{"compound": "orthorhombic Zr2NbC3", "space_group": "No. 71", "method": "LAK", "remark": "doubtful: it includes the strain energy of another functional's geometry", "ΔH_mix relative to ZrC (Fm-3m) and NbC (Fm-3m) [meV per atom]": -27.61}